Q: What does AM05 give for tetragonal Zr2GeSiO8 in No. 82?
A: The calculated band gap is 3.91 eV.